DFT results

* In4S3 (Pnnm): DFT-r2SCAN crystal density 5.05 g/cm3, energy above the convex hull of competing phases 17 meV atom⁻¹, E_coh per atom 3.23 eV per atom
* Nb3MoC4 (Pm-3m): DFT-r2SCAN crystal density 7.96 g/cm3, E_coh per atom 7.35 eV per atom, density of states at the Fermi energy 0.422 per eV per atom
* rhombohedral La6BiSe7 (R3): DFT-r2SCAN crystal density 6.77 g/cm3, energy above the convex hull of competing phases 26 meV atom⁻¹, E_coh per atom 5.28 eV per atom, density of states at the Fermi energy 0.62 per eV per atom
* YZr5N6 (C2/m): DFT-r2SCAN crystal density 7.02 g/cm3, energy above the convex hull of competing phases 22 meV atom⁻¹, E_coh per atom 7.04 eV per atom, density of states at the Fermi energy 0.31 per eV per atom
* Si4TeO11 (R-3c): DFT-r2SCAN crystal density 3.45 g/cm3, energy above the convex hull of competing phases 34 meV atom⁻¹, E_coh per atom 5.73 eV per atom
* monoclinic CsRbCdSiSe4 (C2/c): r2SCAN+rVV10 crystal density 4.38 g/cm3, energy above the convex hull of competing phases 0 meV atom⁻¹, E_coh per atom 3.38 eV per atom
* orthorhombic Cs2ZnSnTe4 (Fddd): r2SCAN+rVV10 crystal density 4.90 g/cm3, energy above the convex hull of competing phases 9 meV atom⁻¹, E_coh per atom 2.89 eV per atom
* rhombohedral W3C (R-3c): DFT-r2SCAN crystal density 17.45 g/cm3, energy above the convex hull of competing phases 164 meV atom⁻¹, E_coh per atom 7.80 eV per atom, density of states at the Fermi energy 0.58 per eV per atom
* tetragonal Li12Ca2La2Te3 (P4/nmm): DFT-PBEsol crystal density 2.85 g/cm3, energy above the convex hull of competing phases 24 meV atom⁻¹, density of states at the Fermi energy 0.48 per eV per atom
* tetragonal Fe4RuSi5 (P4/mmm): DFT-r2SCAN crystal density 7.25 g/cm3, E_coh per atom 5.14 eV per atom, density of states at the Fermi energy 0.16 per eV per atom
* rhombohedral Ag3CuO2 (R-3m): r2SCAN+U crystal density 7.00 g/cm3, energy above the convex hull of competing phases 76 meV atom⁻¹
* tetragonal CuAu2NbTe4 (P-42m): DFT-r2SCAN crystal density 7.51 g/cm3, energy above the convex hull of competing phases -7 meV atom⁻¹, E_coh per atom 3.61 eV per atom
* inverse perovskite Nd3InN: DFT-r2SCAN crystal density 7.34 g/cm3, energy above the convex hull of competing phases -111 meV atom⁻¹, density of states at the Fermi energy 0.36 per eV per atom
* cubic AgBiSe2 (Fd-3m): r2SCAN+rVV10 crystal density 8.07 g/cm3, energy above the convex hull of competing phases -7 meV atom⁻¹, E_coh per atom 3.11 eV per atom; vs observed: AgBiSe2 (P-3m1): density 7.95 g/cm³ (300 K, X-ray density)
* tetragonal PaSn4 (I4/m): DFT-PBEsol crystal density 9.47 g/cm3, energy above the convex hull of competing phases 119 meV atom⁻¹, density of states at the Fermi energy 1.03 per eV per atom
* orthorhombic Ag2MgGeTe4 (Pmn2_1): DFT-r2SCAN crystal density 5.35 g/cm3, energy above the convex hull of competing phases 7 meV atom⁻¹, E_coh per atom 2.88 eV per atom